DFT results

[r2SCAN molecular dynamics] Cl/Si(100) at a coverage of 10.2 atoms/nm² (starting from the clean p(2×2) buckled-dimer surface), one impact of a neutral 5 eV H atom, impinging along the normal, aimed 0.1 Å from the highest Si, with the line 1.85 Å from an Cl atom 1.0 Å over the top and 0.10 Å from an Si atom in the top level, surface at 0 K, depths below the host's highest atom (above it negative) (remark: one trajectory, not a mean): lattice kinetic energy of the slab at time 0.3 fs = 0.00 eV, lattice kinetic energy of the slab at time 2.3 fs = 0.00 eV, lattice kinetic energy of the slab at time 4.4 fs = 0.00 eV, lattice kinetic energy of the slab at time 6.6 fs = 0.00 eV, lattice kinetic energy of the slab at time 8.9 fs = 0.10 eV, lattice kinetic energy of the slab at time 10.6 fs = 0.40 eV
[r2SCAN molecular dynamics] Si0.5Ge0.5(100)-(2×1), with one Cl on each dimer atom, one impact of a neutral 50 eV Ar atom, incident at 75° from the normal, on a line that passes 1.96 Å from Cl 2.0 Å above the top and 1.78 Å from Cl 1.9 Å above the top, slab at 0 K, depths below the host's highest atom, negative above it (remark: one trajectory, not a mean): lattice kinetic energy of the slab at time 25.9 fs = 0.00 eV, lattice kinetic energy of the slab at time 30.1 fs = 0.00 eV, lattice kinetic energy of the slab at time 39.4 fs = 0.35 eV, lattice kinetic energy of the slab at time 51.4 fs = 0.64 eV, lattice kinetic energy of the slab at time 81.6 fs = 1.65 eV, lattice kinetic energy of the slab at time 112 fs = 1.69 eV